Simulation summary

[DD-PBE0 on HSE06 geometries] m-zirconium(IV) oxide, Mg_Zr, charge -1, spin 1/2, about C1 symmetry, nucleus: Zr with 7 O at 2.03 to 2.25 Å, 2.2 Å from the atom with the most spin (remark: this charge is never the stable one; the isotropic part is numerically unsure by about 3 MHz; the isotropic part lacks core polarization): a_iso(⁹¹Zr) = 11.2 MHz